Simulation summary

compound	space group	theory	result
Mn₂CoPtN	P4/mmm	r²SCAN	mean Mn Bader volume 9.6 Å^3; mean Co Bader volume 10.2 Å^3; mean Pt Bader volume 21.7 Å^3; mean N Bader volume 9.0 Å^3
NaAg₂Br₂Cl	Cmc2₁	r²SCAN+rVV10	energy separation ΔE to the next valence band 0.00 eV
Rb₃CeY₂O₆	C2/m	r²SCAN+U	mean Rb Bader volume 23.6 Å^3; mean Ce Bader volume 18.3 Å^3; mean Y Bader volume 13.0 Å^3; mean O Bader volume 16.3 Å^3
Mg₃Pd₆Zn	P2₁/m	r²SCAN	mean Mg Bader volume 5.4 Å^3; mean Pd Bader volume 20.6 Å^3; mean Zn Bader volume 11.7 Å^3
ZnCr2(PO4)2	C2/c	r²SCAN+U	volume 12.2 Å³ per atom
NiPdPtSn	P4/nmm	r²SCAN	EFG V_zz (Ni) 1.92 ×10²¹ V/m²; EFG asymmetry parameter η at the Ni site 0.00; unsigned quadrupole coupling constant (QCC) of Ni 7.53 MHz; maximum nickel nuclear quadrupole resonance (NQR) frequency 3.76 MHz; EFG V_zz (Pd) 4.69 ×10²¹ V/m²; EFG asymmetry parameter η at the Pd site 0.00
CaV₂F₁₂	P-1	r²SCAN+rVV10	volume 13.2 Å³ per atom
Y₂RhPt₃Al₄	P-4m2	r²SCAN	interband ε_2 at 0.5 eV 69; interband ε_2 at 0.75 eV 46; interband ε_2 at 1 eV 35; interband ε_2 at 1.25 eV 25; interband ε_2 at 1.5 eV 20; interband ε_2 at 2 eV 15
Rh₂TiSb	I4/mmm	r²SCAN	mean Rh Bader volume 17.2 Å^3; mean Ti Bader volume 9.6 Å^3; mean Sb Bader volume 18.3 Å^3
RaPb2S3	Immm	r²SCAN shifted to the HSE06 gap+SOC	refractive index for 589 nm light polarised parallel to the a-axis 3.71; index of refraction along b at a wavelength of 589 nm 4.12; index of refraction along c at a wavelength of 589 nm 3.61
Tl₄Sm₃ErS₈	R-3m	r²SCAN+rVV10	closest Er–S contact distance 2.74 Å; closest Sm–S contact distance 2.79 Å; closest Tl–S contact distance 3.20 Å
BaAu₄Bi₂	I4/mmm	r²SCAN+rVV10	n(Bi 6p) per atom summed over filled states 3.4; centre of gravity of the occupied Bi 6p states with respect to the Fermi energy -3.57 eV